Simulation summary

ωB97M-V/C-PCM//B3LYP-D4 with no outer waters predicts that the complex-formation step [Hg(NO3)(H2O)5]⁺ + NO3⁻ → [Hg(NO3)2(H2O)4] + H2O in aqueous medium (ligand, in any protonation state: nitrate) (remark: the same calculation in ωB97M-V/SMD missed its lab check) has a log10 of the binding constant at 25 °C of 3.0.
r²SCAN predicts that amorphous Si3N4 with one added Pt atom (charge +1, mean over cells' lowest sites) (remark: this method missed its lab check; a learned potential made the glass; the guest binds to a flaw of the glass in some cells) has a distance from Pt to its nearest atom of 2.05 Å.
ωB97X-D3(BJ) predicts that the reactant complex of the gas-phase ligand exchange TiCpCl3 + Al(CH3)3 → Ti(CH3)Cl3 + Al(CH3)2Cp (singlet) has a Ti-C distance (bond that the reaction breaks) of 2.31 Å, a Ti-C Mayer bond order (bond that the reaction breaks) of 2.24, a Al-C distance (bond that the reaction breaks) of 1.97 Å, a Al-C Mayer bond order (bond that the reaction breaks) of 1.05, a Ti-C distance (bond that the reaction forms) of 4.14 Å and a Ti-C Mayer bond order (bond that the reaction forms) of 0.00.
r²SCAN predicts that an N vacancy with added 2 H near the interface of Al2O3 on GaN(0001) (1.5 Å into the GaN from interface 1, the Ga face, (0001), of GaN against Al2O3) (remark: one site in one model; a metastable level in HSE06; the same calculation in HSE06 missed its lab check) has a transition level above valence band of GaN (+2/+1) of 0.43 eV and a transition level above valence band of GaN (0/-1) of 2.03 eV.